Simulation summary

Within r2SCAN, hexagonal Tb3Ni13B2 [P6/mmm] is found to have a mean Bader charge (Tb) of 1.59 e, a mean Bader charge (Ni) of -0.32 e and a mean Bader charge (B) of -0.33 e. Within r2SCAN, hexagonal Zr3NiPt2Al3 [P-62m] is found to have an energy of formation of -0.98 eV per atom. Within r2SCAN, LaNiZn2 [R3m] is found to have an electrons per atom (filled shells, La 5d) of 2.6, a band centre from the Fermi level (filled shells, La 5d) of -2.03 eV, an electrons per atom (filled shells, La 4f) of 0.2, a band centre from the Fermi level (filled shells, La 4f) of -1.47 eV, an electrons per atom (filled shells, Ni 3d) of 9.0 and a band centre from the Fermi level (filled shells, Ni 3d) of -1.76 eV. Within r2SCAN+rVV10, monoclinic C6H7N3O [C2/c] is found to have a calculated band gap of 3.07 eV.